Within ωB97M-V//r2SCAN+rVV10, the reaction HfH4* → Hf vacancy + HfH4(g) at a top Hf atom (originally bonded to 5 F and 1 O) on amorphous HfO$_{2}$ with 6.7 F/nm² (periodic surface cell, 1.19 nm² in area) (remark: not checked against measurements; one patch of a glass that a learned potential made; the surface is metastable, as it has a lower form) is found to have an etch product desorption energy of 5.26 eV.
Within GGA-PBEsol, the band of the symmetric Si-O stretch of OH bonded to Si (mixed with the bend of OH bonded to Si; motion of the slab's own bonds; one mode per cell) on trimethylsilylated amorphous SiO$_{2}$ (2.1 OSiMe3 nm⁻², 2.1 OH nm⁻²) (computational cell 1.5 nm² in area) (remark: such values missed their lab check in r2SCAN+rVV10; one small patch, and a learned potential made the glass) is found to have a harmonic vibrational wavenumber ν̃ of 934 cm-1.
An N atom (in N2, which has no bond to the surface; bonded to N; accepting an H bond from O; one of 2 alike) of reacted N2O (split into N2 (with no bond to the surface) and O (on Ti)) on TiN(111), with a full layer of O in the places of the next N, and H on one O in three (coverage 1.08 per nm²) was studied in PBEsol ΔSCF on r2SCAN+rVV10 geometries (remark: not checked against measurements; an idealized termination; other products may be lower; a charge-transfer final state, so the main line may lie higher), where its ΔE$_{B}$(N 1s) vs. N bonded to N in N$_{2}$O(g), Φ of the adsorbate-free surface added equals -4.28 eV.
Within r2SCAN+rVV10, AlMe3 adsorbed on AlN(10-10), with one NH2 on each top Al and one H on each top N (adsorbed without dissociation, 1.08/nm²) is found to have a surface distortion energy of 0.49 eV, an adsorbate distortion energy of 0.46 eV, an interaction energy between the distorted adsorbate and distorted surface of -2.41 eV and a nonlocal dispersion component of E$_{ads}$ of -0.37 eV.